Computed values

At the r²SCAN+SOC level, ScPt₆Zn [No. 123] shows a ΔHf of -0.73 eV per atom.
At the PET-MAD-S 1.6 (machine-learned potential) level, SrAg₆F₈ [No. 148] shows a ΔHf of -1.74 eV per atom.
At the PET-OMAD-S (machine-learned potential) level, BaYAg₄ [No. 216] shows a ΔHf of -0.08 eV per atom.
According to PET-MAD-S 1.6 (machine-learned potential), Pb3Sn2HgSe6 [C2/m] has a ΔHf of -0.50 eV per atom.
According to r²SCAN+SOC, TaWSi₂ [No. 166] (remark: doubtful: it includes the strain energy of another functional's geometry) has a ΔHf of 0.33 eV per atom.
At the r²SCAN+rVV10 level, MnPt5Zn4 [P4/mmm] shows a ΔHf of -0.64 eV per atom.
According to MACE-MPA-0 (machine-learned potential), CsYS₂ [No. 166] has a ΔHf of -1.84 eV per atom.
At the SOGGA level, MnPt₇Si₂ [No. 139] (remark: doubtful: it includes the strain energy of another functional's geometry) shows a ΔHf of -0.58 eV per atom.
At the HSE06+D3(BJ) level, Hf₃S₄Te₂ [No. 156] (remark: doubtful: it includes the strain energy of another functional's geometry) shows a ΔHf of -1.54 eV per atom.
According to SCAN+rVV10, SrCdSSe [No. 160] has a ΔHf of -1.50 eV per atom.
According to RPA@r²SCAN, zirconium monotelluride (ZrTe) [No. 225] has a ΔHf of -0.65 eV per atom.
According to MACE-MPA-0 (machine-learned potential), Ni₂PdIn₂ [No. 156] has a ΔHf of -0.20 eV per atom.
At the DFT (r2SCAN) level, Cs3InF4 [R3m] shows a ΔHf of -2.66 eV per atom.
At the PET-OMat-S (machine-learned potential) level, La₃RuGa [No. 69] shows a ΔHf of -0.37 eV per atom.
According to DFT-PBEsol, Mn14FeCo [P4/mmm] has a ΔHf of 0.00 eV per atom.
According to DFT (LDA), YAgAl [No. 44] (remark: doubtful: it includes the strain energy of another functional's geometry) has a ΔHf of -0.50 eV per atom.
According to DFT (r2SCAN), Cs₂BaF₄ [No. 139] has a ΔHf of -3.37 eV per atom.
According to DFT-PBEsol, CdAl4Se7 [C2/c] has a ΔHf of -0.71 eV per atom.
At the DFT (r2SCAN) level, LiH₃N₃C₃O₃Cl [No. 160] shows a ΔHf of -0.93 eV per atom.
At the N12 level, Y₂Pt₃PdGa₂ [No. 156] shows a ΔHf of -0.99 eV per atom.
At the SevenNet-0 (machine-learned potential) level, Sb2O5 [Cmmm] shows a ΔHf of -1.22 eV per atom. When Sb2O5 (C2/c) is measured, the formation enthalpy is -232 kcal/mol (298 K).
According to SevenNet-l3i5 (machine-learned potential), Ta7Mo [R-3m] has a ΔHf of -0.04 eV per atom.
At the DFT (r2SCAN) level, silver selenogallate (AgGaSe₂) [No. 40] shows a ΔHf of -0.46 eV per atom. Experimentally, AgGaSe2 (I-42d) has a formation enthalpy of -239.4 kJ/mol (298 K, EMF).
According to DFT (LDA), Zr₂AlO₅ [No. 63] (remark: doubtful: it includes the strain energy of another functional's geometry) has a ΔHf of -3.51 eV per atom.
According to PET-OMat-S (machine-learned potential), RhAsS [No. 31] has a ΔHf of -0.58 eV per atom.
At the MACE-MPA-0 (machine-learned potential) level, Lu₄AsSb₂Bi [No. 10] shows a ΔHf of -1.03 eV per atom.
According to DFT (LDA), CoPtGeSi3 [R3m] (remark: doubtful: it includes the strain energy of another functional's geometry) has a ΔHf of -0.45 eV per atom.
According to HSE06+D3(BJ), Ge₃SSe₃Te₂ [No. 156] (remark: doubtful: it includes the strain energy of another functional's geometry) has a ΔHf of -0.09 eV per atom.
At the PET-OMAD-S (machine-learned potential) level, TiSiC₂ [No. 160] (12% unlike-species pairs, R3m ordering) shows a ΔHf of -0.14 eV per atom.
According to MACE-MPA-0 (machine-learned potential), Co8ZnInAl6 [Fmmm] has a ΔHf of -0.41 eV per atom.
At the DFT (LDA) level, Ni₂CoAl₃ [No. 123] (remark: doubtful: it includes the strain energy of another functional's geometry) shows a ΔHf of -0.68 eV per atom.
According to hybrid DFT (HSE06), Fe₂AlB₂ [No. 65] (remark: doubtful: it includes the strain energy of another functional's geometry) has a ΔHf of -0.14 eV per atom.